Computed values

crystal	case	method	remark	result
Ti in place of one Al atom 2.7 Å below the Al-terminated γ-TiAl(110) surface	indices of the four-atom cell	rev-vdW-DF2	-	signed vertical distance of Ti above the clean slab's top atoms -2.72 angstrom; Ti off-centering distance 0.01 angstrom; nearest-neighbor Ti–Al distance 2.78 angstrom; distance of the titanium atom from the nearest neighboring titanium atom 2.80 angstrom; QTAIM charge of Ti 0.47 e; greatest distance moved by a host atom 0.06 angstrom
a-In₂O₃	O atom (bonded to 3 In; 3.67 Å from the defect) at interstitial H (charge +1; as a hydroxyl; nearest metals In at 2.6 Å, In at 2.6 Å, In at 2.9 Å, In at 3.0 Å and In at 3.2 Å)	r²SCAN	such values missed their lab check; a learned potential made the glass; the sign means little, as η is near 1	NQCC C_Q for ¹⁷O -3.98 MHz; electric-field-gradient (EFG) asymmetry η 0.98
amorphous Al2O3 with 7.2 OH per nm²	reaction ethanedithiol → C2H5S2* + H* (by S-H scission; ethanedithiol = 1,2-ethanedithiol), 1.11 nm² cell	rev-vdW-DF2//r2SCAN+rVV10	not checked against measurements; one patch of a glass that a learned potential made; the slab has a lower form	ΔE_rxn (separated reactants → adsorbed products) -0.79 eV
gas-phase ion-pair formation e⁻ + Pd(allyl)(OH) → Pd(OH)⁻ + allyl⁺ + e⁻	-	r2SCAN-D4//ωB97X-D3(BJ)	not checked against measurements	thermodynamic energy threshold E_thr at 0 K 9.83 eV